Simulation summary

A nearest-neighbor Hᵢ–Hf_Si pair in low quartz (silicon dioxide) (charge -1, C1 symmetry, atom: the defect's H, with 1 Si, 1 Hf and 1 O as neighbours) was studied in r2SCAN, where its single-atom (Einstein) wavenumber (stiffest axis, with all other atoms held) equals 1640 cm-1, its single-atom (Einstein) wavenumber (middle axis, with all other atoms held) equals 1339 cm-1 and its single-atom (Einstein) wavenumber (softest axis, with all other atoms held) equals 980 cm-1.
A nearest-neighbor F_C–B_Si pair in 4H-carborundum (P6₃mc, #186) (4H polytype, charge 0, Cs symmetry, atom: the defect's F, with 1 Si as neighbours) was studied in r2SCAN, where its single-atom (Einstein) wavenumber (stiffest axis, with all other atoms held) equals 590 cm-1, its single-atom (Einstein) wavenumber (middle axis, with all other atoms held) equals 284 cm-1 and its single-atom (Einstein) wavenumber (softest axis, with all other atoms held) equals 231 cm-1.
Within r2SCAN, Cᵢ in elemental silicon (charge -1, Cs symmetry, atom: the defect's C, with 3 Si as neighbours) is found to have a single-atom (Einstein) wavenumber (stiffest axis, with all other atoms held) of 905 cm-1, a single-atom (Einstein) wavenumber (middle axis, with all other atoms held) of 753 cm-1 and a single-atom (Einstein) wavenumber (softest axis, with all other atoms held) of 212 cm-1.
Within r2SCAN, Oᵢ in m-hafnium dioxide (charge -2, C1 symmetry, atom: the defect's O, with 3 Hf and 4 O as neighbours) is found to have a single-atom (Einstein) wavenumber (stiffest axis, with all other atoms held) of 615 cm-1, a single-atom (Einstein) wavenumber (middle axis, with all other atoms held) of 547 cm-1 and a single-atom (Einstein) wavenumber (softest axis, with all other atoms held) of 347 cm-1.
Within r2SCAN, a nearest-neighbor Oᵢ–Oᵢ pair in beta-trisilicon tetranitride (P6₃/m, #176) (charge -2, C1 symmetry, atom: the defect's O with the shorter distance to its nearest Si, with 2 Si as neighbours) (remark: the defect has a further local mode, which wasn't calculated) is found to have a single-atom (Einstein) wavenumber (stiffest axis, with all other atoms held) of 826 cm-1, a single-atom (Einstein) wavenumber (middle axis, with all other atoms held) of 520 cm-1 and a single-atom (Einstein) wavenumber (softest axis, with all other atoms held) of 451 cm-1.